Computed values

CaLaPdZn₂ in Imm2, (100) in-plane biaxial strain of +1.2% by PBEsol -> N(E) within ~0.2 eV of E_F 0.688 states/eV per atom, E(ε) − E(0) 2.023 meV per atom, mean biaxial stress (tension positive) 1.161 GPa
HfIrGa in F4̄3m by LDA -> average volume per atom 18.6 Å³ per atom